Mg-Ni-Ga compound Mg2NiGa3 (space group Cmcm) | DFT-PBEsol | B0: 83 GPa
Co3Pt2Al (space group P4/mmm) | EAM (force field) | B0: 170 GPa
Sr-Ag-Zn compound SrAg2Zn2 (space group P4/nmm) | PET-OMat-S (machine-learned potential) | B0: 49 GPa
CdBiS2Cl (space group C2/m) | PET-OMAD-S (machine-learned potential) | B0: 43 GPa